Simulation summary

formula, symmetry, system, functional, remark, result
zincblende carborundum, -, "Si_{i} center, net magnetization 1 μB (q = +3), 2 μB (q = +2)", HISS, the spin is unsure; depends on the cell's size; such values missed their lab check, "Franck–Condon energy EFC in final charge state +3, from the ground-state geometry of initial charge state +2 0.14 eV; Huang-Rhys parameter for charge state +3, from the relaxed geometry of charge state +2 1.6; effective phonon frequency ħΩ for charge state +3 in the +3/+2 configuration coordinate diagram 65 meV; Franck–Condon energy EFC in final charge state +2, from the ground-state geometry of initial charge state +3 0.13 eV; Huang-Rhys parameter for charge state +2, from the relaxed geometry of charge state +3 1.5; effective phonon frequency ħΩ for charge state +2 in the +3/+2 configuration coordinate diagram 56 meV"
cubic diamond (carbon), -, "Zn_{C} center, net magnetization 3 μB (q = +1), 2 μB (q = 0)", DFT (r2SCAN), the spin is unsure; such values missed their lab check, "Franck–Condon energy EFC in final charge state +1, from the ground-state geometry of initial charge state 0 0.17 eV; Huang-Rhys parameter for charge state +1, from the relaxed geometry of charge state 0 2.7; effective phonon frequency ħΩ for charge state +1 in the +1/0 configuration coordinate diagram 64 meV; Franck–Condon energy EFC in final charge state 0, from the ground-state geometry of initial charge state +1 0.11 eV; Huang-Rhys parameter for charge state 0, from the relaxed geometry of charge state +1 1.7; effective phonon frequency ħΩ for charge state 0 in the +1/0 configuration coordinate diagram 63 meV"
α-quartz silicon dioxide, P3221, "V_{Si}–H_{i} complex, net magnetization 2 μB (q = +1), 1 μB (q = 0)", DD-r2SCAN, such values missed their lab check, "Franck–Condon energy EFC in final charge state +1, from the ground-state geometry of initial charge state 0 2.89 eV; Franck–Condon energy EFC in final charge state 0, from the ground-state geometry of initial charge state +1 4.52 eV"
baddeleyite (zirconium oxide), -, "Zr_{i} center, net magnetization 1 μB (q = +1), 0 μB (q = 0)", HISS, such values missed their lab check, "Franck–Condon energy EFC in final charge state +1, from the ground-state geometry of initial charge state 0 0.68 eV; Huang-Rhys parameter for charge state +1, from the relaxed geometry of charge state 0 17; effective phonon frequency ħΩ for charge state +1 in the +1/0 configuration coordinate diagram 30 meV; Franck–Condon energy EFC in final charge state 0, from the ground-state geometry of initial charge state +1 0.62 eV; Huang-Rhys parameter for charge state 0, from the relaxed geometry of charge state +1 15; effective phonon frequency ħΩ for charge state 0 in the +1/0 configuration coordinate diagram 28 meV"
wurtzite aluminium nitride, -, "C_{Al} center, net magnetization 1 μB (q = 0), 0 μB (q = -1)", HISS, such values missed their lab check, "Franck–Condon energy EFC in final charge state 0, from the ground-state geometry of initial charge state -1 1.83 eV; Huang-Rhys parameter for charge state 0, from the relaxed geometry of charge state -1 36; effective phonon frequency ħΩ for charge state 0 in the 0/-1 configuration coordinate diagram 48 meV; Franck–Condon energy EFC in final charge state -1, from the ground-state geometry of initial charge state 0 1.72 eV; Huang-Rhys parameter for charge state -1, from the relaxed geometry of charge state 0 21; effective phonon frequency ħΩ for charge state -1 in the 0/-1 configuration coordinate diagram 80 meV"
diamond-cubic germanium, Fd-3m, "V_{Ge}–F_{i} complex, net magnetization 2 μB (q = -1), 1 μB (q = -2)", DD-r2SCAN, the spin is unsure; from an extrapolated curve; such values missed their lab check, "Franck–Condon energy EFC in final charge state -2, from the ground-state geometry of initial charge state -1 0.21 eV"
ordered Hf0.5Zr0.5O2, Pc, "La_{Zr} center, net magnetization 1 μB (q = 0), 0 μB (q = -1)", DD-r2SCAN, the same atoms are lower as another defect; from an extrapolated curve; such values missed their lab check, "Franck–Condon energy EFC in final charge state 0, from the ground-state geometry of initial charge state -1 1.18 eV; Huang-Rhys parameter for charge state 0, from the relaxed geometry of charge state -1 30"
beta-trisilicon tetranitride, -, "Al_{Si}–C_{Si} complex, net magnetization 1 μB (q = -2), 0 μB (q = -3)", DD-r2SCAN, the pair isn't bound at some charges; such values missed their lab check, "Franck–Condon energy EFC in final charge state -2, from the ground-state geometry of initial charge state -3 2.05 eV; Huang-Rhys parameter for charge state -2, from the relaxed geometry of charge state -3 38; effective phonon frequency ħΩ for charge state -2 in the -2/-3 configuration coordinate diagram 50 meV; Franck–Condon energy EFC in final charge state -3, from the ground-state geometry of initial charge state -2 1.98 eV; Huang-Rhys parameter for charge state -3, from the relaxed geometry of charge state -2 22; effective phonon frequency ħΩ for charge state -3 in the -2/-3 configuration coordinate diagram 85 meV"
corundum (aluminium oxide), -, "Si_{Al}–H_{i} complex, μ_tot(q = -1) = 1 μB, μ_tot(q = -2) = 0 μB, q = -2 in a metastable atomic configuration", DFT (r2SCAN), such values missed their lab check, "Franck–Condon energy EFC in final charge state -1, from the ground-state geometry of initial charge state -2 1.71 eV; Huang-Rhys parameter for charge state -1, from the relaxed geometry of charge state -2 23; effective phonon frequency ħΩ for charge state -1 in the -1/-2 configuration coordinate diagram 67 meV; Franck–Condon energy EFC in final charge state -2, from the ground-state geometry of initial charge state -1 1.56 eV; Huang-Rhys parameter for charge state -2, from the relaxed geometry of charge state -1 22; effective phonon frequency ħΩ for charge state -2 in the -1/-2 configuration coordinate diagram 64 meV"
orthorhombic disilicon dinitride oxide, Cmc21, "Bi_{Si} center, net magnetization 0 μB (q = +1), 1 μB (q = 0)", HISS, such values missed their lab check, "Franck–Condon energy EFC in final charge state +1, from the ground-state geometry of initial charge state 0 1.37 eV; Huang-Rhys parameter for charge state +1, from the relaxed geometry of charge state 0 52; effective phonon frequency ħΩ for charge state +1 in the +1/0 configuration coordinate diagram 23 meV; Franck–Condon energy EFC in final charge state 0, from the ground-state geometry of initial charge state +1 1.37 eV; Huang-Rhys parameter for charge state 0, from the relaxed geometry of charge state +1 46; effective phonon frequency ħΩ for charge state 0 in the +1/0 configuration coordinate diagram 25 meV"
monoclinic hafnium dioxide, -, "V_{O}–V_{O} complex, O sites with 4 Hf ligands, mean bond length 2.20 Å, and 4 Hf ligands, mean bond length 2.20 Å, net spin moment 0 μB when the charge is -2 and 1 μB when it is -3", DFT (r2SCAN), the spin is unsure; one charge would lose its carrier to a band; such values missed their lab check, "Franck–Condon energy EFC in final charge state -2, from the ground-state geometry of initial charge state -3 0.47 eV; Huang-Rhys parameter for charge state -2, from the relaxed geometry of charge state -3 9.8; effective phonon frequency ħΩ for charge state -2 in the -2/-3 configuration coordinate diagram 29 meV; Franck–Condon energy EFC in final charge state -3, from the ground-state geometry of initial charge state -2 0.42 eV; Huang-Rhys parameter for charge state -3, from the relaxed geometry of charge state -2 8.5; effective phonon frequency ħΩ for charge state -3 in the -2/-3 configuration coordinate diagram 26 meV"
c-elemental silicon, -, "C_{Si}–N_{Si} complex, net magnetization 1 μB (q = 0), 0 μB (q = -1)", hybrid DFT (HSE06), such values missed their lab check, "Franck–Condon energy EFC in final charge state 0, from the ground-state geometry of initial charge state -1 0.12 eV; Huang-Rhys parameter for charge state 0, from the relaxed geometry of charge state -1 3.3; effective phonon frequency ħΩ for charge state 0 in the 0/-1 configuration coordinate diagram 36 meV; Franck–Condon energy EFC in final charge state -1, from the ground-state geometry of initial charge state 0 0.12 eV; Huang-Rhys parameter for charge state -1, from the relaxed geometry of charge state 0 3.2; effective phonon frequency ħΩ for charge state -1 in the 0/-1 configuration coordinate diagram 37 meV"
monoclinic indium gallium zinc oxide, P2/m, "W_{In}–V_{Ga} complex, ordered-cation cell, In site, coordination number 6 (O), d_avg = 2.19 Å, M = 1 μB (q = +1), M = 0 μB (q = 0), metastable at q = +1", DD-r2SCAN, the same atoms are lower as another defect; such values missed their lab check, "Franck–Condon energy EFC in final charge state +1, from the ground-state geometry of initial charge state 0 1.02 eV; Huang-Rhys parameter for charge state +1, from the relaxed geometry of charge state 0 43; effective phonon frequency ħΩ for charge state +1 in the +1/0 configuration coordinate diagram 19 meV; Franck–Condon energy EFC in final charge state 0, from the ground-state geometry of initial charge state +1 1.34 eV; Huang-Rhys parameter for charge state 0, from the relaxed geometry of charge state +1 48; effective phonon frequency ħΩ for charge state 0 in the +1/0 configuration coordinate diagram 25 meV"
monoclinic gallia, -, "Ti_{Ga} center, on Ga bonded to 6 O at 2.00 Å on average, magnetization 0 μB per cell at charge +1 and 1 μB per cell at charge 0", DFT (r2SCAN), such values missed their lab check, "Franck–Condon energy EFC in final charge state +1, from the ground-state geometry of initial charge state 0 0.95 eV; Huang-Rhys parameter for charge state +1, from the relaxed geometry of charge state 0 17; effective phonon frequency ħΩ for charge state +1 in the +1/0 configuration coordinate diagram 51 meV; effective phonon frequency ħΩ for charge state 0 in the +1/0 configuration coordinate diagram 45 meV"
hexagonal gallium(III) nitride, -, "Be_{Ga}–Zn_{Ga} complex, net magnetization 1 μB (q = -1), 0 μB (q = -2)", HISS, the pair isn't bound at some charges; such values missed their lab check, "Franck–Condon energy EFC in final charge state -1, from the ground-state geometry of initial charge state -2 0.75 eV; Huang-Rhys parameter for charge state -1, from the relaxed geometry of charge state -2 23; effective phonon frequency ħΩ for charge state -1 in the -1/-2 configuration coordinate diagram 28 meV; Franck–Condon energy EFC in final charge state -2, from the ground-state geometry of initial charge state -1 1.06 eV; Huang-Rhys parameter for charge state -2, from the relaxed geometry of charge state -1 24; effective phonon frequency ħΩ for charge state -2 in the -1/-2 configuration coordinate diagram 40 meV"
zinc-blende GaAs, F-43m, "O on As's site next to a vacancy of Ga, net spin 2 μB at charge 0 and 1 μB at charge -1", HISS, such values missed their lab check, "Franck–Condon energy EFC in final charge state 0, from the ground-state geometry of initial charge state -1 0.22 eV; Huang-Rhys parameter for charge state 0, from the relaxed geometry of charge state -1 24; effective phonon frequency ħΩ for charge state 0 in the 0/-1 configuration coordinate diagram 9 meV; Franck–Condon energy EFC in final charge state -1, from the ground-state geometry of initial charge state 0 0.27 eV; Huang-Rhys parameter for charge state -1, from the relaxed geometry of charge state 0 20; effective phonon frequency ħΩ for charge state -1 in the 0/-1 configuration coordinate diagram 13 meV"
bixbyite In2O3, Ia-3, "Se on O's site, net spin 0 μB at charge +6 and 1 μB at charge +5", hybrid DFT (HSE06), it has rearranged away from the named sites; one charge is never the lowest (negative U); an unsure charge correction; such values missed their lab check, "Franck–Condon energy EFC in final charge state +6, from the ground-state geometry of initial charge state +5 2.47 eV"
cubic zinc(II) selenide, -, "P_{Se} center, net magnetization 0 μB (q = +1), 1 μB (q = 0)", HISS, from an extrapolated curve; such values missed their lab check, "Franck–Condon energy EFC in final charge state +1, from the ground-state geometry of initial charge state 0 0.88 eV"